When CeK3Pa2Te6 in C2/m is calculated with r2SCAN+rVV10, the site moments (Ce) is 1.21 μB and the site moments (Pa) is 1.49 μB.
When KO8P2Te in P-3 is calculated with r²SCAN, the site moments (Te) is 0.14 μB.
When NiGaS2 in P-4m2 is calculated with r²SCAN, the site moments (Ni) is 0.87 μB and the site moments (S) is 0.06 μB.
We ran r2SCAN+rVV10 on H2Pa2S2Se in R-3m and found that its site moments (Pa) is 0.70 μB.
We ran r²SCAN on Ca3LaZn4 in P4/mmm and found that its site moments (La) is 0.11 μB.
We ran r²SCAN on In3Ti12Zn in P4/mmm and found that its site moments (Zn) is -0.05 μB.
When Ba8Au2Ga in Cm is calculated with r²SCAN, the site moments (Ga) is -0.09 μB.
When AlEu3S7V in P63 is calculated with r²SCAN, the site moments (Eu) is 6.47 μB and the site moments (V) is 1.54 μB.